{"formula": "MgZn3Se4", "sg": "P-43m", "case": "Nb on Mg's site, an ordered alloy", "xc": "DD-RSH-CAM", "most positive thermodynamically stable charge state [e]": 3, "lowest charge state that is stable [e]": 0.00}
{"formula": "stibnite (antimony trisulfide)", "case": "interstitial Mg atom (Mg(i))", "xc": "r2SCAN+rVV10 with HSE06 band edges", "remark": "a further charge may be stable; a lower state may be missing", "most positive thermodynamically stable charge state [e]": 2, "lowest charge state that is stable [e]": 0.00}
{"formula": "MgZnSe2", "sg": "P-4m2", "case": "Sn on Zn's site, an ordered alloy", "xc": "DD-RSH-CAM", "most positive thermodynamically stable charge state [e]": 2, "lowest charge state that is stable [e]": 0.00}
{"formula": "GaAl7N8", "sg": "Cm", "case": "Re on Ga's site, an ordered alloy", "xc": "HSE", "remark": "a charge may not be stable", "most positive thermodynamically stable charge state [e]": 4, "lowest charge state that is stable [e]": -2}
{"formula": "Al7BN8", "sg": "Cm", "case": "substitutional Au impurity at the Al site (AuAl), ordered alloy, Wyckoff position 4b, coordinated by 4 N at an average distance of 1.90 Å", "xc": "r2SCAN with HSE06 band edges", "most positive thermodynamically stable charge state [e]": 2, "lowest charge state that is stable [e]": -2}
{"formula": "B1 lead selenide", "case": "substitutional Sb impurity at the Pb site (SbPb)", "xc": "r2SCAN+rVV10 with HSE06 band edges", "remark": "a further charge may be stable; this method missed its lab check", "most positive thermodynamically stable charge state [e]": 1, "lowest charge state that is stable [e]": 0.00}
{"formula": "BiSbTe3", "sg": "P2/m", "case": "interstitial Zn, an ordered alloy", "xc": "HSE", "remark": "a further charge may be stable; a lower state may be missing; this method missed its lab check", "most positive thermodynamically stable charge state [e]": 2, "lowest charge state that is stable [e]": 0.00}
{"formula": "ordered Hf0.5Zr0.5O2", "sg": "P-1", "case": "interstitial Co atom (Co(i)), ordered phase of the alloy", "xc": "DD-RSH-CAM", "remark": "a lower state may be missing; the carriers may be the host's own; a charge may not be stable; this method missed its lab check", "most positive thermodynamically stable charge state [e]": 5}
{"formula": "rhombohedral barium titanate", "case": "substitutional Rh impurity at the Ti site (RhTi)", "xc": "DD-RSH-CAM", "remark": "a charge may not be stable; the carriers may be the host's own; a further charge may be stable", "most positive thermodynamically stable charge state [e]": 3}
{"formula": "cubic strontium titanate", "case": "substitutional Zn impurity at the Ti site (ZnTi)", "xc": "DD-RSH-CAM", "remark": "a further charge may be stable", "most positive thermodynamically stable charge state [e]": 0.00}
{"formula": "ordered Mg0.125Zn0.875Se", "sg": "F-43m", "case": "interstitial F atom (F(i)), ordered phase of the alloy", "xc": "r2SCAN with HSE06 band edges", "remark": "a lower state may be missing", "most positive thermodynamically stable charge state [e]": 1, "lowest charge state that is stable [e]": -1}
{"formula": "zinc-blende indium antimonide", "sg": "F-43m", "case": "interstitial Au atom (Au(i))", "xc": "DD-RSH-CAM", "remark": "a lower state may be missing; this method missed its lab check", "most positive thermodynamically stable charge state [e]": 1, "lowest charge state that is stable [e]": 0.00}